First-principles data

1. Ni6SnSe2 [I4mm], (100) surface, 7.3 Å film: r²SCAN N(E) within ~0.2 eV of E_F 0.767 states/eV per atom
2. orthorhombic Mg₃RhGa₂ [Immm, No. 71]: BEEF-vdW N(E) within ~0.2 eV of E_F 0.452 states/eV per atom
3. CaCu4Zn4 [I4/m], (101) surface, 15.1 Å film: HSE03 N(E) within ~0.2 eV of E_F 0.346 states/eV per atom
4. NbNiSi2 [P4/nmm], (100) surface, 3.5 Å film: HSE06 (remark: doubtful) N(E) within ~0.2 eV of E_F 0.268 states/eV per atom
5. LaScAgGa, (110) film, about 13 Å thick, with In for the outermost Ga: HSE06 N(E) within ~0.2 eV of E_F 0.550 states/eV per atom
6. Zr2AlSi2 [Immm]: BEEF-vdW N(E) within ~0.2 eV of E_F 0.443 states/eV per atom
7. (001)-oriented cubic PdIn surface [P2₁3, No. 198], 10.4 Å film: TM (remark: doubtful) N(E) within ~0.2 eV of E_F 0.352 states/eV per atom
8. FePtNi [C2], (001) surface, 10.6 Å film: HSE06 (remark: doubtful: the run may have ended in a false, metastable or unconverged electronic or spin state) N(E) within ~0.2 eV of E_F 0.309 states/eV per atom, spin polarisation of the electronic states near the Fermi level -16.10 %, largest on-site spin moment 3.521 μB
9. Ta2WC3 [I4/mmm], (110) surface, 8.8 Å film: r²SCAN+rVV10 N(E) within ~0.2 eV of E_F 0.421 states/eV per atom
10. hexagonal CuTiGe [P6₃mc, No. 186]: WC N(E) within ~0.2 eV of E_F 0.486 states/eV per atom
11. (100)-oriented tetragonal Rh₃Ni surface [I4/mmm, No. 139], 5.6 Å film: optPBE-vdW N(E) within ~0.2 eV of E_F 1.730 states/eV per atom, spin polarisation of the electronic states near the Fermi level 0.75 %, largest on-site spin moment 0.368 μB
12. (101̄0)-oriented trigonal Ta₂NbC₃ surface [P3̄m1, No. 164], 8.2 Å film: optB88-vdW N(E) within ~0.2 eV of E_F 0.353 states/eV per atom
13. Pt2Cu [Cmcm], (010) surface, 11.5 Å film: LDA N(E) within ~0.2 eV of E_F 1.481 states/eV per atom
14. (0001)-oriented rhombohedral Sc₄Ir₂Rh surface [R3̄m, No. 166], 21.9 Å film: HSE12s N(E) within ~0.2 eV of E_F 0.554 states/eV per atom
15. SrZn, film with its surfaces parallel to the (001) planes, about 12 Å thick, with Si for the outermost Zn: HSE06 (remark: doubtful: the cells may differ in a second way, such as a distortion that only some of them made, so their differences needn't come from the stated change) N(E) within ~0.2 eV of E_F 0.605 states/eV per atom
16. Hf2AsP [P63/mmc], (11-20) surface, 3.7 Å film: HSE06 N(E) within ~0.2 eV of E_F 0.365 states/eV per atom